Simulation summary

At the GGA-PBEsol level, BaCaCdAg (No. 38) shows a lowest zone-center optical phonon frequency (negative if imaginary) of 67.69 1/cm, a dimensionless electron–phonon coupling λ_el-ph of 0.299 and an electronic mean free path at room temperature of 6.942 nm.
At the HSE level, TaRhCo (No. 194) (remark: without LO-TO splitting) shows a top zone-centre optical mode of 249 1/cm.
At the GGA-PBEsol level, Sc3Au2Cu (No. 123) shows a B_0 of 110 GPa.
At the GGA-PBEsol level, RbBaP (No. 216) (remark: doubtful) shows a harmonic mean of the directional hole effective masses of 1.122 m_0.